Crystal & Symmetry & Case & Theory & DOS near E$_{F}$ (about ±0.4 eV) [states/eV per atom] \\
\hline
CoRhTaZn & I$\bar{4}$m2, #119 & neutral antisite cobalt on the rhodium sublattice, 32-site supercell & r²SCAN+rVV10 & 0.384 \\
Ti2PtPd & Cmmm & neutral O interstitial, 32-atom cell & DFT-LDA & 1.053 \\
TaVSi & Pnma & - & r2SCAN meta-GGA & 0.397 \\
Ge3Si3C4 & C2 & - & vdW-DF2 & 0.116 \\
Ti2WAl & P4/mmm & neutral Al vacancy, 32-atom cell & r²SCAN+SOC & 0.719 \\
Ga$_{5}$HfRu & P4/mmm, #123 & - & r²SCAN+SOC & 0.337 \\
HfSe$_{6}$Te$_{2}$Zr$_{3}$ & P3m1, #156 & - & HSE12s & 0.125 \\
Ir$_{2}$TaTi & P4/mmm, #123 & molybdenum substituting for tantalum, 1-in-8 replacement & vdW-DF-C09 & 0.669 \\